Relaxed structures from a DFT study of these cases:
- a 2-atom Mg cluster on Mo(110)
- a single Mg adatom on Mo(110)
- a 3-atom Mg cluster on Mo(110)
- a 4-atom Mg cluster on Mo(110)
- a 5-atom Mg cluster on Mo(110)
- a 6-atom Mg cluster on Mo(110)

They can include metastable forms and reference structures, such as a clean host or a free molecule. Learned potentials proposed many of the starting structures, and made any amorphous part.

A slab (Mg4Mo96), relaxed in PBEsol with the first 48 atoms held:
100
Lattice="10.8412 -7.6659 0 7.2275 10.2212 0 0 0 25.0901" pbc="T T F"
Mo 7.227 -5.111 1.991
Mo 9.938 -5.111 1.991
Mo 3.614 -2.555 1.991
Mo 6.324 -2.555 1.991
Mo 9.034 -2.555 1.991
Mo 11.745 -2.555 1.991
Mo 0 0 1.991
Mo 2.71 0 1.991
Mo 5.42 0 1.991
Mo 8.13 0 1.991
Mo 10.841 0 1.991
Mo 13.552 0 1.991
Mo 1.807 2.555 1.991
Mo 4.517 2.555 1.991
Mo 7.227 2.555 1.991
Mo 9.937 2.555 1.991
Mo 12.649 2.555 1.991
Mo 15.359 2.555 1.991
Mo 3.614 5.111 1.991
Mo 6.324 5.111 1.991
Mo 9.035 5.111 1.991
Mo 11.745 5.111 1.991
Mo 5.42 7.666 1.991
Mo 8.13 7.666 1.991
Mo 9.034 -6.388 4.205
Mo 5.42 -3.833 4.205
Mo 8.13 -3.833 4.205
Mo 10.841 -3.833 4.205
Mo 1.807 -1.277 4.205
Mo 4.517 -1.277 4.205
Mo 7.227 -1.278 4.205
Mo 9.938 -1.278 4.205
Mo 12.649 -1.277 4.205
Mo 0.903 1.277 4.205
Mo 3.614 1.277 4.205
Mo 6.324 1.277 4.205
Mo 9.034 1.277 4.205
Mo 11.745 1.277 4.205
Mo 14.455 1.277 4.205
Mo 2.71 3.833 4.205
Mo 5.42 3.833 4.205
Mo 8.13 3.833 4.205
Mo 10.841 3.833 4.205
Mo 13.552 3.833 4.205
Mo 4.517 6.388 4.205
Mo 7.227 6.388 4.205
Mo 9.938 6.388 4.205
Mo 6.324 8.944 4.205
Mo 7.227 -5.104 6.414
Mo 9.938 -5.117 6.414
Mo 3.615 -2.554 6.424
Mo 9.034 -2.556 6.411
Mo 11.749 -2.558 6.413
Mo 6.32 -2.549 6.413
Mo 2.709 -0.002 6.424
Mo 5.418 -0.001 6.422
Mo 8.123 0.009 6.417
Mo 10.844 0.009 6.405
Mo 13.549 -0.009 6.405
Mo 1.806 2.557 6.428
Mo 4.514 2.551 6.422
Mo 7.226 2.555 6.42
Mo 9.936 2.56 6.419
Mo 12.644 2.558 6.413
Mo 15.359 2.556 6.411
Mo 3.616 5.106 6.42
Mo 6.325 5.111 6.42
Mo 9.037 5.115 6.422
Mo 11.745 5.109 6.428
Mo 5.428 7.657 6.417
Mo 8.134 7.667 6.422
Mo 7.232 10.215 6.413
Mo 12.655 -1.29 8.538
Mo 9.958 -1.227 8.511
Mo 14.435 1.227 8.511
Mo 3.611 1.276 8.548
Mo 6.326 1.281 8.546
Mo 11.737 1.29 8.538
Mo 5.414 3.837 8.543
Mo 8.138 3.829 8.543
Mo 7.226 6.385 8.546
Mo 9.941 6.39 8.548
Mo 8.15 -3.812 8.569
Mo 10.863 -3.792 8.588
Mo 4.525 -1.282 8.551
Mo 7.223 -1.257 8.566
Mo 0.917 1.283 8.565
Mo 9.018 1.287 8.561
Mo 2.719 3.82 8.561
Mo 10.832 3.846 8.561
Mo 13.53 3.792 8.588
Mo 16.242 3.812 8.569
Mo 4.533 6.379 8.561
Mo 12.634 6.383 8.565
Mo 6.329 8.923 8.566
Mo 9.026 8.947 8.551
Mg 9.026 -2.389 10.821
Mg 15.366 2.389 10.821
Mg 10.16 -5.294 10.867
Mg 7.004 -4.927 10.867

A slab (Mg4Mo96), relaxed in RPBE with the first 48 atoms held:
100
Lattice="10.9981 -7.7769 0 7.3321 10.3691 0 0 0 25.4533" pbc="T T F"
Mo 7.332 -5.185 2.02
Mo 10.081 -5.185 2.02
Mo 3.667 -2.592 2.02
Mo 6.416 -2.592 2.02
Mo 9.165 -2.592 2.02
Mo 11.915 -2.592 2.02
Mo 0 0 2.02
Mo 2.749 0 2.02
Mo 5.499 0 2.02
Mo 8.248 0 2.02
Mo 10.998 0 2.02
Mo 13.748 0 2.02
Mo 1.833 2.592 2.02
Mo 4.583 2.592 2.02
Mo 7.332 2.592 2.02
Mo 10.081 2.592 2.02
Mo 12.832 2.592 2.02
Mo 15.581 2.592 2.02
Mo 3.667 5.185 2.02
Mo 6.416 5.185 2.02
Mo 9.165 5.185 2.02
Mo 11.915 5.185 2.02
Mo 5.499 7.777 2.02
Mo 8.248 7.777 2.02
Mo 9.165 -6.481 4.265
Mo 5.499 -3.889 4.265
Mo 8.248 -3.889 4.265
Mo 10.998 -3.889 4.265
Mo 1.833 -1.296 4.265
Mo 4.583 -1.296 4.265
Mo 7.332 -1.296 4.265
Mo 10.081 -1.296 4.265
Mo 12.832 -1.296 4.265
Mo 0.916 1.296 4.265
Mo 3.667 1.296 4.265
Mo 6.416 1.296 4.265
Mo 9.165 1.296 4.265
Mo 11.915 1.296 4.265
Mo 14.664 1.296 4.265
Mo 2.749 3.889 4.265
Mo 5.499 3.889 4.265
Mo 8.248 3.889 4.265
Mo 10.998 3.889 4.265
Mo 13.748 3.889 4.265
Mo 4.583 6.48 4.265
Mo 7.332 6.48 4.265
Mo 10.081 6.48 4.265
Mo 6.416 9.073 4.265
Mo 7.325 -5.18 6.515
Mo 10.085 -5.185 6.506
Mo 3.67 -2.589 6.519
Mo 6.42 -2.592 6.523
Mo 9.165 -2.592 6.516
Mo 11.916 -2.596 6.506
Mo 2.744 -0.004 6.517
Mo 5.499 0 6.522
Mo 8.25 -0.005 6.523
Mo 10.991 0.005 6.515
Mo 13.751 0.007 6.503
Mo 1.838 2.589 6.512
Mo 4.585 2.599 6.517
Mo 7.33 2.587 6.519
Mo 10.079 2.591 6.517
Mo 12.827 2.595 6.518
Mo 15.575 2.587 6.503
Mo 3.674 5.187 6.508
Mo 6.416 5.184 6.521
Mo 9.165 5.185 6.519
Mo 11.915 5.187 6.517
Mo 5.503 7.774 6.522
Mo 8.249 7.776 6.521
Mo 7.332 10.361 6.508
Mo 12.841 -1.255 8.636
Mo 14.663 1.297 8.646
Mo 16.462 3.866 8.636
Mo 11.885 -6.505 8.715
Mo 5.501 -3.888 8.671
Mo 8.247 -3.896 8.703
Mo 11.008 -3.895 8.696
Mo 13.761 -3.852 8.715
Mo 1.845 -1.297 8.673
Mo 4.585 -1.293 8.674
Mo 7.339 -1.301 8.674
Mo 10.088 -1.292 8.703
Mo 3.677 1.289 8.684
Mo 6.413 1.292 8.674
Mo 9.166 1.294 8.671
Mo 11.899 1.305 8.68
Mo 5.503 3.877 8.673
Mo 8.246 3.89 8.662
Mo 11.002 3.886 8.666
Mo 13.734 3.901 8.68
Mo 4.59 6.474 8.673
Mo 7.334 6.479 8.671
Mo 10.08 6.483 8.662
Mo 6.425 9.068 8.673
Mg 10.016 -5.267 11.026
Mg 11.97 -2.502 11.026
Mg 2.266 2.287 11.064
Mg 11.703 -4.385 13.539

A slab (Mg4Mo96), relaxed in PBEsol with the first 48 atoms held:
100
Lattice="10.8412 -7.6659 0 7.2275 10.2212 0 0 0 25.0901" pbc="T T F"
Mo 7.227 -5.111 1.991
Mo 9.938 -5.111 1.991
Mo 3.614 -2.555 1.991
Mo 6.324 -2.555 1.991
Mo 9.034 -2.555 1.991
Mo 11.745 -2.555 1.991
Mo 0 0 1.991
Mo 2.71 0 1.991
Mo 5.42 0 1.991
Mo 8.13 0 1.991
Mo 10.841 0 1.991
Mo 13.552 0 1.991
Mo 1.807 2.555 1.991
Mo 4.517 2.555 1.991
Mo 7.227 2.555 1.991
Mo 9.937 2.555 1.991
Mo 12.649 2.555 1.991
Mo 15.359 2.555 1.991
Mo 3.614 5.111 1.991
Mo 6.324 5.111 1.991
Mo 9.035 5.111 1.991
Mo 11.745 5.111 1.991
Mo 5.42 7.666 1.991
Mo 8.13 7.666 1.991
Mo 9.034 -6.388 4.205
Mo 5.42 -3.833 4.205
Mo 8.13 -3.833 4.205
Mo 10.841 -3.833 4.205
Mo 1.807 -1.277 4.205
Mo 4.517 -1.277 4.205
Mo 7.227 -1.278 4.205
Mo 9.938 -1.278 4.205
Mo 12.649 -1.277 4.205
Mo 0.903 1.277 4.205
Mo 3.614 1.277 4.205
Mo 6.324 1.277 4.205
Mo 9.034 1.277 4.205
Mo 11.745 1.277 4.205
Mo 14.455 1.277 4.205
Mo 2.71 3.833 4.205
Mo 5.42 3.833 4.205
Mo 8.13 3.833 4.205
Mo 10.841 3.833 4.205
Mo 13.552 3.833 4.205
Mo 4.517 6.388 4.205
Mo 7.227 6.388 4.205
Mo 9.938 6.388 4.205
Mo 6.324 8.944 4.205
Mo 7.221 -5.105 6.418
Mo 9.941 -5.11 6.41
Mo 3.618 -2.552 6.422
Mo 6.328 -2.555 6.424
Mo 9.033 -2.555 6.421
Mo 11.745 -2.558 6.41
Mo 2.706 -0.004 6.421
Mo 5.422 -0.001 6.423
Mo 8.132 -0.004 6.424
Mo 10.833 0.004 6.418
Mo 13.555 0.006 6.407
Mo 1.811 2.552 6.416
Mo 4.519 2.56 6.421
Mo 7.226 2.55 6.422
Mo 9.935 2.554 6.419
Mo 12.645 2.558 6.421
Mo 15.354 2.55 6.407
Mo 3.621 5.112 6.412
Mo 6.324 5.109 6.424
Mo 9.034 5.111 6.421
Mo 11.745 5.113 6.419
Mo 5.424 7.664 6.426
Mo 8.132 7.666 6.424
Mo 7.229 10.214 6.412
Mo 5.423 -3.833 8.547
Mo 12.661 -1.232 8.51
Mo 9.035 1.276 8.547
Mo 14.453 1.279 8.526
Mo 8.128 3.835 8.538
Mo 10.846 3.83 8.542
Mo 16.223 3.805 8.511
Mo 7.229 6.387 8.548
Mo 9.935 6.391 8.538
Mo 11.716 -6.414 8.586
Mo 8.127 -3.837 8.578
Mo 10.85 -3.839 8.569
Mo 13.566 -3.797 8.585
Mo 1.819 -1.279 8.553
Mo 4.521 -1.276 8.55
Mo 7.234 -1.282 8.552
Mo 9.94 -1.272 8.578
Mo 3.628 1.268 8.557
Mo 6.324 1.273 8.55
Mo 11.729 1.287 8.557
Mo 5.426 3.822 8.553
Mo 13.537 3.845 8.557
Mo 4.527 6.382 8.551
Mo 6.333 8.936 8.551
Mg 9.855 -5.192 10.848
Mg 11.793 -2.449 10.848
Mg 2.229 2.258 10.885
Mg 11.526 -4.316 13.304

A slab (Mg5Mo96), relaxed in r2SCAN+rVV10 with the first 48 atoms held:
101
Lattice="10.8887 -7.6995 0 7.2591 10.266 0 0 0 25.2" pbc="T T F"
Mo 7.259 -5.133 2
Mo 9.981 -5.133 2
Mo 3.63 -2.566 2
Mo 6.352 -2.566 2
Mo 9.074 -2.566 2
Mo 11.796 -2.566 2
Mo 0 0 2
Mo 2.722 0 2
Mo 5.444 0 2
Mo 8.166 0 2
Mo 10.889 0 2
Mo 13.611 0 2
Mo 1.815 2.566 2
Mo 4.537 2.566 2
Mo 7.259 2.566 2
Mo 9.981 2.566 2
Mo 12.704 2.566 2
Mo 15.426 2.566 2
Mo 3.63 5.133 2
Mo 6.352 5.133 2
Mo 9.074 5.133 2
Mo 11.796 5.133 2
Mo 5.444 7.7 2
Mo 8.166 7.7 2
Mo 9.074 -6.416 4.223
Mo 5.444 -3.85 4.223
Mo 8.166 -3.85 4.223
Mo 10.889 -3.85 4.223
Mo 1.815 -1.283 4.223
Mo 4.537 -1.283 4.223
Mo 7.259 -1.283 4.223
Mo 9.981 -1.283 4.223
Mo 12.704 -1.283 4.223
Mo 0.907 1.283 4.223
Mo 3.63 1.283 4.223
Mo 6.352 1.283 4.223
Mo 9.074 1.283 4.223
Mo 11.796 1.283 4.223
Mo 14.518 1.283 4.223
Mo 2.722 3.85 4.223
Mo 5.444 3.85 4.223
Mo 8.166 3.85 4.223
Mo 10.889 3.85 4.223
Mo 13.611 3.85 4.223
Mo 4.537 6.416 4.223
Mo 7.259 6.416 4.223
Mo 9.981 6.416 4.223
Mo 6.352 8.983 4.223
Mo 9.98 -5.137 6.441
Mo 9.069 -2.558 6.444
Mo 11.798 -2.568 6.424
Mo 10.88 0.001 6.444
Mo 13.614 0.003 6.442
Mo 1.825 2.56 6.447
Mo 12.703 2.57 6.443
Mo 3.639 5.126 6.448
Mo 11.788 5.139 6.438
Mo 14.515 5.132 6.443
Mo 6.353 -2.564 6.458
Mo 2.722 -0.003 6.454
Mo 5.442 -0.003 6.456
Mo 8.164 0.002 6.452
Mo 4.538 2.566 6.451
Mo 7.261 2.569 6.456
Mo 9.979 2.564 6.458
Mo 15.424 2.568 6.453
Mo 6.354 5.135 6.454
Mo 9.072 5.136 6.453
Mo 5.45 7.699 6.452
Mo 8.168 7.698 6.453
Mo 10.885 7.7 6.453
Mo 7.262 10.261 6.452
Mo 10.93 -3.813 8.549
Mo 12.682 -1.334 8.549
Mo 9.085 -6.398 8.637
Mo 5.438 -3.829 8.599
Mo 8.207 -3.806 8.629
Mo 1.809 -1.278 8.593
Mo 4.54 -1.282 8.594
Mo 7.243 -1.276 8.61
Mo 9.967 -1.273 8.594
Mo 11.768 1.231 8.629
Mo 0.92 1.278 8.618
Mo 3.628 1.288 8.593
Mo 6.356 1.28 8.591
Mo 9.062 1.295 8.61
Mo 14.505 1.267 8.637
Mo 2.746 3.833 8.62
Mo 5.439 3.849 8.593
Mo 8.166 3.846 8.594
Mo 10.867 3.849 8.598
Mo 13.607 3.852 8.604
Mo 4.546 6.407 8.619
Mo 7.252 6.42 8.593
Mo 9.991 6.409 8.596
Mo 6.367 8.972 8.602
Mg 10.126 -5.079 10.871
Mg 7.031 -4.945 10.913
Mg 13.607 -0.154 10.87
Mg 12.45 2.72 10.913
Mg 15.543 2.483 10.96

A slab (Mg5Mo96), relaxed in r2SCAN+rVV10 with the first 48 atoms held:
101
Lattice="10.8887 -7.6995 0 7.2591 10.266 0 0 0 25.2" pbc="T T F"
Mo 7.259 -5.133 2
Mo 9.981 -5.133 2
Mo 3.63 -2.566 2
Mo 6.352 -2.566 2
Mo 9.074 -2.566 2
Mo 11.796 -2.566 2
Mo 0 0 2
Mo 2.722 0 2
Mo 5.444 0 2
Mo 8.166 0 2
Mo 10.889 0 2
Mo 13.611 0 2
Mo 1.815 2.566 2
Mo 4.537 2.566 2
Mo 7.259 2.566 2
Mo 9.981 2.566 2
Mo 12.704 2.566 2
Mo 15.426 2.566 2
Mo 3.63 5.133 2
Mo 6.352 5.133 2
Mo 9.074 5.133 2
Mo 11.796 5.133 2
Mo 5.444 7.7 2
Mo 8.166 7.7 2
Mo 9.074 -6.416 4.223
Mo 5.444 -3.85 4.223
Mo 8.166 -3.85 4.223
Mo 10.889 -3.85 4.223
Mo 1.815 -1.283 4.223
Mo 4.537 -1.283 4.223
Mo 7.259 -1.283 4.223
Mo 9.981 -1.283 4.223
Mo 12.704 -1.283 4.223
Mo 0.907 1.283 4.223
Mo 3.63 1.283 4.223
Mo 6.352 1.283 4.223
Mo 9.074 1.283 4.223
Mo 11.796 1.283 4.223
Mo 14.518 1.283 4.223
Mo 2.722 3.85 4.223
Mo 5.444 3.85 4.223
Mo 8.166 3.85 4.223
Mo 10.889 3.85 4.223
Mo 13.611 3.85 4.223
Mo 4.537 6.416 4.223
Mo 7.259 6.416 4.223
Mo 9.981 6.416 4.223
Mo 6.352 8.983 4.223
Mo 3.636 -2.558 6.429
Mo 5.438 -0.009 6.429
Mo 8.175 -0.01 6.438
Mo 4.525 2.572 6.438
Mo 7.262 2.571 6.438
Mo 9.071 5.129 6.439
Mo 11.808 5.128 6.438
Mo 8.158 7.709 6.438
Mo 7.26 -5.134 6.453
Mo 9.981 -5.133 6.455
Mo 6.358 -2.571 6.455
Mo 9.075 -2.567 6.453
Mo 11.8 -2.562 6.455
Mo -0.001 0.001 6.453
Mo 2.716 0.004 6.455
Mo 10.888 -0.001 6.456
Mo 13.611 0 6.464
Mo 1.814 2.568 6.453
Mo 9.98 2.568 6.46
Mo 12.704 2.568 6.456
Mo 15.422 2.562 6.456
Mo 3.629 5.132 6.456
Mo 6.353 5.132 6.46
Mo 5.445 7.701 6.456
Mo 6.307 1.22 8.504
Mo 10.026 6.48 8.504
Mo 5.465 -3.861 8.604
Mo 8.159 -3.845 8.594
Mo 10.892 -3.845 8.578
Mo 13.614 -3.838 8.6
Mo 1.797 -1.267 8.604
Mo 4.537 -1.284 8.565
Mo 7.277 -1.299 8.604
Mo 9.991 -1.277 8.6
Mo 12.71 -1.273 8.598
Mo 0.915 1.278 8.594
Mo 3.61 1.295 8.603
Mo 9.037 1.25 8.644
Mo 11.777 1.296 8.629
Mo 14.511 1.273 8.598
Mo 17.231 1.277 8.6
Mo 5.425 3.804 8.644
Mo 8.166 3.85 8.644
Mo 13.608 3.838 8.6
Mo 16.329 3.844 8.578
Mo 10.908 3.895 8.644
Mo 4.555 6.404 8.629
Mo 7.296 6.451 8.644
Mg 7.046 2.26 10.894
Mg 9.292 5.434 10.894
Mg 10.174 2.429 10.97
Mg 6.164 5.266 10.97
Mg 8.166 3.849 13.108

A slab (Mg5Mo96), relaxed in r2SCAN+rVV10 with the first 48 atoms held:
101
Lattice="10.8887 -7.6995 0 7.2591 10.266 0 0 0 25.2" pbc="T T F"
Mo 7.259 -5.133 2
Mo 9.981 -5.133 2
Mo 3.63 -2.566 2
Mo 6.352 -2.566 2
Mo 9.074 -2.566 2
Mo 11.796 -2.566 2
Mo 0 0 2
Mo 2.722 0 2
Mo 5.444 0 2
Mo 8.166 0 2
Mo 10.889 0 2
Mo 13.611 0 2
Mo 1.815 2.566 2
Mo 4.537 2.566 2
Mo 7.259 2.566 2
Mo 9.981 2.566 2
Mo 12.704 2.566 2
Mo 15.426 2.566 2
Mo 3.63 5.133 2
Mo 6.352 5.133 2
Mo 9.074 5.133 2
Mo 11.796 5.133 2
Mo 5.444 7.7 2
Mo 8.166 7.7 2
Mo 9.074 -6.416 4.223
Mo 5.444 -3.85 4.223
Mo 8.166 -3.85 4.223
Mo 10.889 -3.85 4.223
Mo 1.815 -1.283 4.223
Mo 4.537 -1.283 4.223
Mo 7.259 -1.283 4.223
Mo 9.981 -1.283 4.223
Mo 12.704 -1.283 4.223
Mo 0.907 1.283 4.223
Mo 3.63 1.283 4.223
Mo 6.352 1.283 4.223
Mo 9.074 1.283 4.223
Mo 11.796 1.283 4.223
Mo 14.518 1.283 4.223
Mo 2.722 3.85 4.223
Mo 5.444 3.85 4.223
Mo 8.166 3.85 4.223
Mo 10.889 3.85 4.223
Mo 13.611 3.85 4.223
Mo 4.537 6.416 4.223
Mo 7.259 6.416 4.223
Mo 9.981 6.416 4.223
Mo 6.352 8.983 4.223
Mo 10.881 -7.695 6.445
Mo 7.266 -5.131 6.44
Mo 6.352 -2.564 6.444
Mo 2.723 0.008 6.448
Mo 5.443 0.004 6.449
Mo 8.172 0.005 6.445
Mo 7.253 2.562 6.444
Mo 9.983 2.563 6.449
Mo 12.703 2.558 6.448
Mo 15.433 2.562 6.445
Mo 9.074 5.13 6.443
Mo 11.798 5.137 6.446
Mo 8.16 7.697 6.44
Mo 10.887 7.695 6.446
Mo 9.98 -5.132 6.455
Mo 12.7 -5.133 6.454
Mo 9.077 -2.568 6.454
Mo 11.792 -2.566 6.453
Mo 10.888 0 6.455
Mo 13.614 0 6.454
Mo 4.537 2.566 6.455
Mo 3.633 5.133 6.453
Mo 6.349 5.134 6.454
Mo 5.445 7.699 6.455
Mo 11.786 -6.41 8.599
Mo 5.439 -3.847 8.622
Mo 8.155 -3.848 8.624
Mo 10.887 -3.846 8.589
Mo 4.559 -1.25 8.633
Mo 7.293 -1.262 8.577
Mo 9.987 -1.288 8.606
Mo 12.701 -1.278 8.588
Mo 1.788 -1.243 8.562
Mo 3.611 1.291 8.603
Mo 6.349 1.284 8.594
Mo 9.076 1.283 8.594
Mo 11.815 1.276 8.603
Mo 14.528 1.277 8.599
Mo 2.725 3.845 8.588
Mo 8.133 3.828 8.576
Mo 10.867 3.817 8.634
Mo 13.638 3.809 8.561
Mo 5.439 3.854 8.606
Mo 16.328 3.85 8.597
Mo 4.539 6.413 8.589
Mo 7.27 6.415 8.624
Mo 9.985 6.414 8.621
Mo 6.357 8.982 8.597
Mg 6.243 -2.484 10.948
Mg 3.125 -2.159 10.938
Mg 12.309 4.72 10.94
Mg 9.188 5.046 10.949
Mg 11.342 6.411 13.097

A slab (Mg5Mo96), relaxed in RPBE with the first 48 atoms held:
101
Lattice="10.9981 -7.7769 0 7.3321 10.3691 0 0 0 25.4533" pbc="T T F"
Mo 7.332 -5.185 2.02
Mo 10.081 -5.185 2.02
Mo 3.667 -2.592 2.02
Mo 6.416 -2.592 2.02
Mo 9.165 -2.592 2.02
Mo 11.915 -2.592 2.02
Mo 0 0 2.02
Mo 2.749 0 2.02
Mo 5.499 0 2.02
Mo 8.248 0 2.02
Mo 10.998 0 2.02
Mo 13.748 0 2.02
Mo 1.833 2.592 2.02
Mo 4.583 2.592 2.02
Mo 7.332 2.592 2.02
Mo 10.081 2.592 2.02
Mo 12.832 2.592 2.02
Mo 15.581 2.592 2.02
Mo 3.667 5.185 2.02
Mo 6.416 5.185 2.02
Mo 9.165 5.185 2.02
Mo 11.915 5.185 2.02
Mo 5.499 7.777 2.02
Mo 8.248 7.777 2.02
Mo 9.165 -6.481 4.265
Mo 5.499 -3.889 4.265
Mo 8.248 -3.889 4.265
Mo 10.998 -3.889 4.265
Mo 1.833 -1.296 4.265
Mo 4.583 -1.296 4.265
Mo 7.332 -1.296 4.265
Mo 10.081 -1.296 4.265
Mo 12.832 -1.296 4.265
Mo 0.916 1.296 4.265
Mo 3.667 1.296 4.265
Mo 6.416 1.296 4.265
Mo 9.165 1.296 4.265
Mo 11.915 1.296 4.265
Mo 14.664 1.296 4.265
Mo 2.749 3.889 4.265
Mo 5.499 3.889 4.265
Mo 8.248 3.889 4.265
Mo 10.998 3.889 4.265
Mo 13.748 3.889 4.265
Mo 4.583 6.48 4.265
Mo 7.332 6.48 4.265
Mo 10.081 6.48 4.265
Mo 6.416 9.073 4.265
Mo 10.08 -5.186 6.505
Mo 6.418 -2.589 6.524
Mo 9.163 -2.584 6.508
Mo 11.916 -2.593 6.486
Mo 2.748 -0.003 6.52
Mo 5.497 -0.004 6.521
Mo 8.247 0.001 6.518
Mo 10.99 -0.001 6.508
Mo 13.749 0.002 6.505
Mo 1.843 2.587 6.514
Mo 4.584 2.591 6.515
Mo 7.335 2.595 6.521
Mo 10.079 2.588 6.524
Mo 12.829 2.596 6.507
Mo 15.578 2.594 6.516
Mo 3.674 5.177 6.514
Mo 6.418 5.187 6.52
Mo 9.164 5.187 6.519
Mo 11.907 5.19 6.504
Mo 14.66 5.185 6.507
Mo 5.504 7.776 6.517
Mo 8.249 7.776 6.519
Mo 10.995 7.777 6.519
Mo 7.335 10.365 6.518
Mo 11.033 -3.857 8.634
Mo 12.813 -1.339 8.634
Mo 9.171 -6.468 8.708
Mo 5.496 -3.867 8.682
Mo 8.283 -3.852 8.708
Mo 1.827 -1.289 8.672
Mo 4.584 -1.294 8.672
Mo 7.32 -1.289 8.684
Mo 10.073 -1.29 8.671
Mo 0.928 1.295 8.699
Mo 3.666 1.299 8.671
Mo 6.418 1.294 8.669
Mo 9.154 1.305 8.684
Mo 11.892 1.252 8.708
Mo 14.654 1.287 8.708
Mo 2.769 3.874 8.692
Mo 5.496 3.887 8.671
Mo 8.247 3.887 8.672
Mo 10.977 3.884 8.682
Mo 13.742 3.892 8.686
Mo 4.588 6.47 8.699
Mo 7.323 6.484 8.672
Mo 10.093 6.473 8.673
Mo 6.429 9.063 8.684
Mg 10.201 -5.156 10.997
Mg 7.072 -4.981 11.045
Mg 13.76 -0.122 10.997
Mg 12.552 2.771 11.045
Mg 15.703 2.506 11.086

A slab (Mg5Mo96), relaxed in PBEsol with the first 48 atoms held:
101
Lattice="10.8412 -7.6659 0 7.2275 10.2212 0 0 0 25.0901" pbc="T T F"
Mo 7.227 -5.111 1.991
Mo 9.938 -5.111 1.991
Mo 3.614 -2.555 1.991
Mo 6.324 -2.555 1.991
Mo 9.034 -2.555 1.991
Mo 11.745 -2.555 1.991
Mo 0 0 1.991
Mo 2.71 0 1.991
Mo 5.42 0 1.991
Mo 8.13 0 1.991
Mo 10.841 0 1.991
Mo 13.552 0 1.991
Mo 1.807 2.555 1.991
Mo 4.517 2.555 1.991
Mo 7.227 2.555 1.991
Mo 9.937 2.555 1.991
Mo 12.649 2.555 1.991
Mo 15.359 2.555 1.991
Mo 3.614 5.111 1.991
Mo 6.324 5.111 1.991
Mo 9.035 5.111 1.991
Mo 11.745 5.111 1.991
Mo 5.42 7.666 1.991
Mo 8.13 7.666 1.991
Mo 9.034 -6.388 4.205
Mo 5.42 -3.833 4.205
Mo 8.13 -3.833 4.205
Mo 10.841 -3.833 4.205
Mo 1.807 -1.277 4.205
Mo 4.517 -1.277 4.205
Mo 7.227 -1.278 4.205
Mo 9.938 -1.278 4.205
Mo 12.649 -1.277 4.205
Mo 0.903 1.277 4.205
Mo 3.614 1.277 4.205
Mo 6.324 1.277 4.205
Mo 9.034 1.277 4.205
Mo 11.745 1.277 4.205
Mo 14.455 1.277 4.205
Mo 2.71 3.833 4.205
Mo 5.42 3.833 4.205
Mo 8.13 3.833 4.205
Mo 10.841 3.833 4.205
Mo 13.552 3.833 4.205
Mo 4.517 6.388 4.205
Mo 7.227 6.388 4.205
Mo 9.938 6.388 4.205
Mo 6.324 8.944 4.205
Mo 9.937 -5.114 6.409
Mo 6.325 -2.552 6.427
Mo 11.746 -2.556 6.39
Mo 9.031 -2.547 6.412
Mo 2.709 -0.003 6.422
Mo 5.419 -0.003 6.423
Mo 8.129 0.001 6.421
Mo 10.832 0 6.412
Mo 13.555 0.002 6.409
Mo 1.817 2.549 6.416
Mo 4.519 2.554 6.418
Mo 7.23 2.558 6.423
Mo 9.935 2.553 6.427
Mo 12.646 2.56 6.411
Mo 15.356 2.557 6.419
Mo 3.623 5.103 6.416
Mo 6.327 5.113 6.422
Mo 9.033 5.114 6.421
Mo 11.736 5.117 6.409
Mo 14.45 5.111 6.411
Mo 5.426 7.665 6.421
Mo 8.132 7.665 6.421
Mo 10.838 7.667 6.421
Mo 7.23 10.217 6.421
Mo 10.88 -3.799 8.505
Mo 1.802 -1.273 8.549
Mo 4.518 -1.275 8.548
Mo 12.629 -1.325 8.505
Mo 3.614 1.281 8.547
Mo 6.328 1.274 8.544
Mo 5.417 3.832 8.547
Mo 8.129 3.831 8.548
Mo 7.221 6.391 8.549
Mo 9.043 -6.373 8.584
Mo 5.412 -3.811 8.558
Mo 8.165 -3.795 8.578
Mo 7.214 -1.271 8.564
Mo 9.924 -1.268 8.552
Mo 11.72 1.233 8.578
Mo 0.917 1.273 8.574
Mo 9.024 1.288 8.563
Mo 14.443 1.264 8.584
Mo 2.733 3.817 8.572
Mo 10.818 3.833 8.558
Mo 13.546 3.837 8.561
Mo 4.526 6.377 8.574
Mo 9.945 6.383 8.55
Mo 6.339 8.933 8.561
Mg 10.084 -5.072 10.82
Mg 13.563 -0.15 10.82
Mg 6.977 -4.904 10.865
Mg 15.489 2.463 10.905
Mg 12.369 2.723 10.865
